Calculated properties

Q: What does DFT-PBEsol give for Li2AlIrO4 (lithium aluminum iridium oxide) [P2/m, #10] (remark: without LO-TO splitting)?
A: The highest Γ-point phonon frequency is 606 cm-1.